Compound & Symmetry & measured & Functional & Remark & net magnetic moment μ [μ_B/atom] \\
\hline
CoSc$_{2}$AsI$_{2}$ & P3m1, #156 & - & r2SCAN+rVV10 & - & 0.00 \\
Zr$_{2}$AlGe$_{2}$Sb & Cmcm, #63 & - & r²SCAN & - & 0.00 \\
HgSc2Se4 & Fd-3m, No. 227 & - & r²SCAN & - & 0.00 \\
ordered Zr$_{0.5}$Ti$_{0.5}$Sn$_{2}$ & F222, #22 & - & r2SCAN+rVV10 & - & 0.00 \\
Ga$_{4}$SnGeS$_{2}$ & I$\bar{4}$, #82 & - & r²SCAN & - & 0.00 \\
Bi$_{3}$Ti$_{3}$O$_{11}$ & Pn$\bar{3}$, #201 & - & r²SCAN & - & 0.00 \\
ordered Mg$_{0.5}$Zn$_{0.5}$O & Cm, #8 & - & r²SCAN & - & 0.00 \\
B$_{3}$S$_{4}$Cl & Cmc2$_{1}$, #36 & - & r²SCAN & - & 0.00 \\
beta-mercury(II) sulfide & F$\bar{4}$3m, #216 & - & r²SCAN & - & 0.00 \\
AlSi$_{6}$C$_{6}$NH & P$\bar{3}$m1, #164 & - & r2SCAN+rVV10 & - & 0.00 \\
ordered Sr$_{0.5}$Ca$_{0.5}$S & R$\bar{3}$m, #166 & - & r²SCAN & - & 0.00 \\
Ca$_{2}$Re$_{2}$O$_{7}$ & Cmc2$_{1}$, #36 & - & r²SCAN & - & 0.00 \\
BiCrO3 & Pnma & BiCrO3 (C2/c): saturation moment per atom = 0.01 μB (in a saturating field, approximate weak net moment of antiferromagnet, below 120 K) & HSE06 & - & 0.00 \\
calcium yttrium aluminate (CaYAlO$_{4}$) & Aem2, #39 & - & r²SCAN & - & 0.00 \\
titanium trialuminide (TiAl$_{3}$) & I4/mmm, #139 & - & r²SCAN & - & 0.00 \\
Nb$_{2}$S & P4/nmm, #129 & - & r2SCAN+D4 & - & 0.00 \\
Ag$_{2}$BeSnS$_{4}$ & I$\bar{4}$, #82 & - & r²SCAN & - & 0.00 \\
CuSiAsS & P3m1, #156 & - & HSE06 & - & 0.00 \\
Ba8RuTa15O48 & P312 & - & PBE0 & the magnetic order is undecided & 0.04 \\
Cs$_{10}$Mg$_{7}$Zn$_{3}$As$_{10}$ & C222, #21 & - & r2SCAN+rVV10 & - & 0.00 \\
ThCr2Si2-type LaCo$_{2}$P$_{2}$ & - & saturation moment per atom = 0.16 μB & r²SCAN & the magnetic order is undecided & 0.00 \\
Li$_{2}$Ca$_{2}$MgSiN$_{4}$ & C2/m, #12 & - & r²SCAN & - & 0.00 \\
MgMnO$_{3}$ & R$\bar{3}$, #148 & - & HSE06 & - & 0.00 \\
BaBe$_{2}$O$_{3}$ & Cmcm, #63 & - & r²SCAN & - & 0.00 \\